According to harmonic transition-state theory on optB88-vdW//rev-vdW-DF2, the reaction Al(C2H5)Cl2* → Al(C2H5)Cl* + Cl* on Al-terminated θ-CuAl2(001) (remark: the same calculation in rev-vdW-DF2 missed its lab check on barriers) has a log10 of the forward rate coefficient in s⁻¹ at 200 °C of 10.3, a log10 of the forward rate coefficient in s⁻¹ at 300 °C of 10.7, a log10 of the forward rate coefficient in s⁻¹ at 400 °C of 11.1, a common logarithm of the rate constant of the back reaction in s⁻¹ per site, at 300 °C and unit coverages of 10.6 and a base-10 logarithm of the reactive sticking coefficient at 300 °C of 0.0.
According to LDA, wurtzite GaN with Ca on 4.17% of the cation sites and Ti on 4.17% of the cation sites (stress-free, one quasi-random Ga44Ca2Ti2N48 cell, single domain) (remark: not checked against measurements) has a piezoelectric tensor element e33 of 0.91 C/m2, a piezoelectric tensor element e31 of -0.45 C/m2, a piezoelectric tensor element e15 of -0.31 C/m2 and a piezoelectric stress constant e31,f of a clamped thin film of -0.73 C/m2.
At the LDA on r2SCAN+rVV10 geometries level, a slab model of the orthorhombic Pbcn HfO₂ (001) surface (free-standing, 2 cation layers) (pristine surface, indexed using lattice parameters 4.9, 5.7 and 5.2 Å) (remark: not checked against measurements; the film left that phase as it relaxed, and what it became depends on the search) shows a slab energy in excess of the bulk crystal divided by the total area of both surfaces of 1.571 J m-2, a ΔE_tot w.r.t. the bulk P21/c phase of 1556.0 meV per cation and a magnitude of the vacuum potential step across the slab of 0.00 eV.
At the r2SCAN+rVV10 level, the reaction Si-Si + H2O → Si-OH + H-Si of one molecule with one Si-Si bond in silicon-rich hydrogenated amorphous silicon nitride (SiN:H) with 13% H (modelled as Si52N56H16) (at one 2.58 Å bond picked as typical, with the attacked Si bonded to 3 N and 1 Si, and the leaving Si to 3 N and 1 Si at angles of 100°, 117° and 123° to the bond, before the molecule comes) (remark: the glass is a bond-switching model) shows a net Bader charge of the silicon atom under attack of 2.33 e and a net atomic charge of the leaving Si from Bader analysis of 2.22 e.